DFT results

Calculations on the gas-phase proton-transfer reaction SiHCl(OCH$_{3}$)$_{2}$ + CH$_{3}$OH → SiH(OCH$_{3}$)$_{3}$ + HCl with r2SCAN-D4//ωB97X-D3(BJ) (remark: the same calculation in ωB97M-V missed its lab check on activation energies) yield a H(TS) − H(separated reactants) at 298 K on the singlet (S = 0) surface of 41.1 kJ/mol.

Calculations on (La, Ta) co-doped monoclinic Hf$_{0.5}$Zr$_{0.5}$O$_{2}$ (P21/c) with 6.25% La and 6.25% Ta on the cation sites (polar-phase (001) in-plane lattice, ε$_{∥}$ = -2%, this phase in its lowest-energy epitaxial orientation, single quasirandom Hf$_{14}$Zr$_{14}$La$_{2}$Ta$_{2}$O$_{64}$ supercell) with DFT-PBEsol (remark: not checked against measurements) yield an energy above the polar Pca2_1 film of -25.1 meV per formula unit.

With HSE06 on r2SCAN+rVV10 geometries, we obtain for monoclinic (P21/c) ZrO2 with Ce on 12.5% of the cation sites (clamped to the polar phase's (001) plane at +2% biaxial strain, in its own lowest orientation, one quasi-random Zr28Ce4O64 cell) (remark: not checked against measurements) an energy above the polar Pca2_1 film of -77.7 meV per formula unit.

Calculations on Co$_{In}$ in bixbyite In$_{2}$O$_{3}$ (space group Ia$\bar{3}$, cubic) (charge -1, spin 3/2, on the In site with 6 O at a mean 2.19 Å, about C2 symmetry, nucleus: In with 6 O at 2.16 to 2.21 Å, 3.78 Å from the atom with the most spin, mean of 2 alike) with DD-PBE0 on HSE06 geometries yield a C$_{Q}$(¹¹⁵In) of 155 MHz and a Voronoi spin population of the atom of 0.002 electrons.

With r2SCAN+rVV10, we obtain for the reaction O-H* + SiH2(NEt2)2 → O-SiH2(NEt2)* + HNEt2 (first ligand exchange) on hydroxylated anatase TiO$_{2}$(001) with 4.7 terminal OH/nm² (1.28 nm² surface cell) (remark: the saddle covers only a later part of the step) a transition-state interatomic distance of the H–N bond made in the reaction of 1.04 Å, a transition-state interatomic distance of the Si–O bond made in the reaction of 2.50 Å, a R(O-H) in the transition-state geometry, bond broken of 1.73 Å, a R(Si-N) in the transition-state geometry, bond broken of 1.89 Å and a lower bound on the size of the imaginary frequency along the reaction coordinate at the TS of 435 cm^-1.

With HSE06 on r2SCAN geometries, we obtain for MgZnO2 (Pmc21) with F on 6.25% of the O sites (2.6×10²¹ cm⁻³) (ordered alloy, periodic array of neutral dopants, site beside 2 Mg and 2 Zn, at the undoped r2SCAN lattice, site symmetry m, no spin-orbit coupling) (remark: not checked against measurements; another form is close in energy, and other methods may prefer it) a band velocity renormalization v/v$_{undoped}$ at the Fermi surface (corrected for Brillouin-zone folding) of 1.04, a spectral weight of the band crossing E$_{F}$ after unfolding of 95 %, a F-projected weight of the band at E$_{F}$ of 2.7 % and a replaced-atom character of the undoped band at the Fermi surface of 3.6 %.

Calculations on Ru$_{i}$ in rhombohedral TiBaO$_{3}$ (space group R3m, rhombohedral) with r2SCAN with HSE06 band edges (remark: a lower state may be missing; less sure for a partly filled d or f shell; an unsure finite-size correction; the carriers may be the host's own; a charge may not be stable; the host's gap is unsure) yield a charge-state transition level (5+/4+) referenced to the VBM of 0.33 eV and a charge-state transition level (5+/4+) under the CBM of 3.63 eV.

Calculations on the gas-phase protolysis Hf(N(CH3)2)3Cp + N2H4 → Hf(N(CH3)2)3(NH2NH) + CpH with transition-state theory with Eckart tunneling on ωB97M-V//ωB97X-D3(BJ) (remark: this method missed its lab check on rates) yield a common logarithm of the high-pressure limiting rate coefficient in cm³ molecule⁻¹ s⁻¹ at 100 °C of -26.9, a common logarithm of the high-pressure limiting rate coefficient in cm³ molecule⁻¹ s⁻¹ at 200 °C of -24.5, a common logarithm of the high-pressure limiting rate coefficient in cm³ molecule⁻¹ s⁻¹ at 300 °C of -22.8 and a common logarithm of the high-pressure limiting rate coefficient in cm³ molecule⁻¹ s⁻¹ at 400 °C of -21.6.